Simulation summary

| crystal | symmetry | case | method | remark | defect formation enthalpy ΔH$_f$ [eV] |
|---|---|---|---|---|---|
| Ca$_3$Bi$_2$Sb | #162 | neutral Bi vacancy, 36-atom supercell, referenced to the pure elements | SOGGA | doubtful: it includes the strain energy of another functional's geometry | 0.99 |
| Ni$_3$Fe | #8 | neutral Ni vacancy (site 2 of 4), Ni-rich case, periodic cell with 32 atoms | DFT (r2SCAN) | - | 1.65 |